{"compound": "CdIn2Ga2P4Se", "space_group": "R3m, #160", "method": "G0W0 from r²SCAN (with r²SCAN's spin-orbit coupling added)", "calculated least direct gap by G0W0 with spin-orbit coupling [eV]": 1.42, "calculated excess of the least direct gap over the band gap by G0W0 with spin-orbit coupling [eV]": 0.00}
{"compound": "LiScO2", "space_group": "I41/amd", "method": "G0W0 from r²SCAN", "calculated least direct gap by G0W0 with spin-orbit coupling [eV]": 6.78, "calculated excess of the least direct gap over the band gap by G0W0 with spin-orbit coupling [eV]": 0.00}
{"compound": "BeSnAsP", "space_group": "Cc, #9", "method": "G0W0 from r²SCAN (with r²SCAN's spin-orbit coupling added)", "calculated least direct gap by G0W0 with spin-orbit coupling [eV]": 1.66, "calculated excess of the least direct gap over the band gap by G0W0 with spin-orbit coupling [eV]": 0.12}
{"compound": "LaBi3Te6", "space_group": "R3m, #160", "method": "G0W0 from r²SCAN (with r²SCAN's spin-orbit coupling added)", "calculated least direct gap by G0W0 with spin-orbit coupling [eV]": 0.28, "calculated excess of the least direct gap over the band gap by G0W0 with spin-orbit coupling [eV]": 0.00}
{"compound": "Cd3Ga2Te6", "space_group": "C2, #5", "method": "G0W0 from r²SCAN (with r²SCAN's spin-orbit coupling added)", "calculated least direct gap by G0W0 with spin-orbit coupling [eV]": 1.55, "calculated excess of the least direct gap over the band gap by G0W0 with spin-orbit coupling [eV]": 0.00}
{"compound": "MgIn2GeN4", "space_group": "Pc, #7", "method": "G0W0 from r²SCAN (with r²SCAN's spin-orbit coupling added)", "calculated least direct gap by G0W0 with spin-orbit coupling [eV]": 2.26, "calculated excess of the least direct gap over the band gap by G0W0 with spin-orbit coupling [eV]": 0.00}
{"compound": "Y2Zr2O7", "space_group": "Fd-3m, #227", "method": "G0W0 from r²SCAN (with r²SCAN's spin-orbit coupling added)", "calculated least direct gap by G0W0 with spin-orbit coupling [eV]": 4.96, "calculated excess of the least direct gap over the band gap by G0W0 with spin-orbit coupling [eV]": 0.02}
{"compound": "Tl2SnSeS2", "space_group": "C2/m, #12", "method": "G0W0 from r²SCAN (with r²SCAN's spin-orbit coupling added)", "calculated least direct gap by G0W0 with spin-orbit coupling [eV]": 1.84, "calculated excess of the least direct gap over the band gap by G0W0 with spin-orbit coupling [eV]": 0.11}
{"compound": "ordered Mg0.8Hg0.2S", "space_group": "R3m, #160", "method": "G0W0 from r²SCAN (with r²SCAN's spin-orbit coupling added)", "calculated least direct gap by G0W0 with spin-orbit coupling [eV]": 2.66, "calculated excess of the least direct gap over the band gap by G0W0 with spin-orbit coupling [eV]": 0.00}
{"compound": "Mg2HgS3", "space_group": "Fdd2", "method": "G0W0 from r²SCAN (with r²SCAN's spin-orbit coupling added)", "calculated least direct gap by G0W0 with spin-orbit coupling [eV]": 3.24, "calculated excess of the least direct gap over the band gap by G0W0 with spin-orbit coupling [eV]": 0.00}
{"compound": "ordered ZnSn0.5Ge0.5P2", "space_group": "I-4, #82", "method": "G0W0 from r²SCAN (with r²SCAN's spin-orbit coupling added)", "calculated least direct gap by G0W0 with spin-orbit coupling [eV]": 2.05, "calculated excess of the least direct gap over the band gap by G0W0 with spin-orbit coupling [eV]": 0.12}
{"compound": "Ag3AuS2", "space_group": "R-3m, #166", "method": "G0W0 from r²SCAN (with r²SCAN's spin-orbit coupling added)", "calculated least direct gap by G0W0 with spin-orbit coupling [eV]": 3.00, "calculated excess of the least direct gap over the band gap by G0W0 with spin-orbit coupling [eV]": 0.00}
{"compound": "BiAl(BO3)2", "space_group": "C2, #5", "method": "G0W0 from r²SCAN (with r²SCAN's spin-orbit coupling added)", "calculated least direct gap by G0W0 with spin-orbit coupling [eV]": 6.68, "calculated excess of the least direct gap over the band gap by G0W0 with spin-orbit coupling [eV]": 0.24}
{"compound": "(NH4)2C4O6N8·2H2O", "space_group": "P-1, #2", "method": "G0W0 from r²SCAN", "calculated least direct gap by G0W0 with spin-orbit coupling [eV]": 3.88, "calculated excess of the least direct gap over the band gap by G0W0 with spin-orbit coupling [eV]": 0.14}
{"compound": "AgBS2", "space_group": "I-42d, #122", "method": "G0W0 from r²SCAN (with r²SCAN's spin-orbit coupling added)", "calculated least direct gap by G0W0 with spin-orbit coupling [eV]": 3.33, "calculated excess of the least direct gap over the band gap by G0W0 with spin-orbit coupling [eV]": 0.17}
{"compound": "Sr3B2S6", "space_group": "C2/c", "method": "G0W0 from r²SCAN (with r²SCAN's spin-orbit coupling added)", "calculated least direct gap by G0W0 with spin-orbit coupling [eV]": 4.17, "calculated excess of the least direct gap over the band gap by G0W0 with spin-orbit coupling [eV]": 0.02}
{"compound": "KAg2TaSe4", "space_group": "Ama2", "method": "G0W0 from r²SCAN (with r²SCAN's spin-orbit coupling added)", "calculated least direct gap by G0W0 with spin-orbit coupling [eV]": 2.86, "calculated excess of the least direct gap over the band gap by G0W0 with spin-orbit coupling [eV]": 0.03}
{"compound": "Pb2MgO5", "space_group": "Cmcm, #63", "method": "G0W0 from r²SCAN (with r²SCAN's spin-orbit coupling added)", "calculated least direct gap by G0W0 with spin-orbit coupling [eV]": 1.88, "calculated excess of the least direct gap over the band gap by G0W0 with spin-orbit coupling [eV]": 0.32}
{"compound": "Na2In2GeSe6", "space_group": "Cc, #9", "method": "G0W0 from r²SCAN (with r²SCAN's spin-orbit coupling added)", "calculated least direct gap by G0W0 with spin-orbit coupling [eV]": 2.91, "calculated excess of the least direct gap over the band gap by G0W0 with spin-orbit coupling [eV]": 0.00}
{"compound": "LiBaSb", "space_group": "P63/mmc", "method": "G0W0 from r²SCAN (with r²SCAN's spin-orbit coupling added)", "calculated least direct gap by G0W0 with spin-orbit coupling [eV]": 1.65, "calculated excess of the least direct gap over the band gap by G0W0 with spin-orbit coupling [eV]": 0.20}
{"compound": "SrZn2As2", "space_group": "P-3m1, #164", "method": "G0W0 from r²SCAN (with r²SCAN's spin-orbit coupling added)", "calculated least direct gap by G0W0 with spin-orbit coupling [eV]": 1.20, "calculated excess of the least direct gap over the band gap by G0W0 with spin-orbit coupling [eV]": 0.00}
{"compound": "ordered ZnSiAs0.5P1.5", "space_group": "C2, #5", "method": "G0W0 from r²SCAN (with r²SCAN's spin-orbit coupling added)", "calculated least direct gap by G0W0 with spin-orbit coupling [eV]": 2.03, "calculated excess of the least direct gap over the band gap by G0W0 with spin-orbit coupling [eV]": 0.00}
{"compound": "Ru2Ge3", "space_group": "P-4c2, #116", "method": "G0W0 from r²SCAN (with r²SCAN's spin-orbit coupling added)", "calculated least direct gap by G0W0 with spin-orbit coupling [eV]": 0.80, "calculated excess of the least direct gap over the band gap by G0W0 with spin-orbit coupling [eV]": 0.00}
{"compound": "Pb3GeI8", "space_group": "R-3m, #166", "method": "G0W0 from r²SCAN (with r²SCAN's spin-orbit coupling added)", "calculated least direct gap by G0W0 with spin-orbit coupling [eV]": 2.62, "calculated excess of the least direct gap over the band gap by G0W0 with spin-orbit coupling [eV]": 0.00}
{"compound": "B3 MgSe", "method": "G0W0 from r²SCAN (with r²SCAN's spin-orbit coupling added)", "calculated least direct gap by G0W0 with spin-orbit coupling [eV]": 4.50, "calculated excess of the least direct gap over the band gap by G0W0 with spin-orbit coupling [eV]": 0.00}
{"compound": "BaZn2O3", "space_group": "Cmc2_1, #36", "method": "G0W0 from r²SCAN (with r²SCAN's spin-orbit coupling added)", "calculated least direct gap by G0W0 with spin-orbit coupling [eV]": 4.01, "calculated excess of the least direct gap over the band gap by G0W0 with spin-orbit coupling [eV]": 0.00}
{"compound": "AgCd2InS4", "space_group": "Cm, #8", "method": "G0W0 from r²SCAN (with r²SCAN's spin-orbit coupling added)", "calculated least direct gap by G0W0 with spin-orbit coupling [eV]": 1.30, "calculated excess of the least direct gap over the band gap by G0W0 with spin-orbit coupling [eV]": 0.00}
{"compound": "ordered Mg0.8Zn0.2Se", "space_group": "R3m, #160", "method": "G0W0 from r²SCAN (with r²SCAN's spin-orbit coupling added)", "calculated least direct gap by G0W0 with spin-orbit coupling [eV]": 3.52, "calculated excess of the least direct gap over the band gap by G0W0 with spin-orbit coupling [eV]": 0.00}
{"compound": "LiBiS2", "space_group": "R-3m, #166", "method": "G0W0 from r²SCAN (with r²SCAN's spin-orbit coupling added)", "calculated least direct gap by G0W0 with spin-orbit coupling [eV]": 1.43, "calculated excess of the least direct gap over the band gap by G0W0 with spin-orbit coupling [eV]": 0.00}
{"compound": "PtS", "space_group": "P4_2/m, #84", "method": "G0W0 from r²SCAN (with r²SCAN's spin-orbit coupling added)", "calculated least direct gap by G0W0 with spin-orbit coupling [eV]": 0.85, "calculated excess of the least direct gap over the band gap by G0W0 with spin-orbit coupling [eV]": 0.00}
{"compound": "calcite-type GaBO3", "method": "G0W0 from r²SCAN (with r²SCAN's spin-orbit coupling added)", "calculated least direct gap by G0W0 with spin-orbit coupling [eV]": 7.27, "calculated excess of the least direct gap over the band gap by G0W0 with spin-orbit coupling [eV]": 0.00}
{"compound": "InSbSe", "space_group": "Pm, #6", "method": "G0W0 from r²SCAN (with r²SCAN's spin-orbit coupling added)", "calculated least direct gap by G0W0 with spin-orbit coupling [eV]": 1.90, "calculated excess of the least direct gap over the band gap by G0W0 with spin-orbit coupling [eV]": 0.31}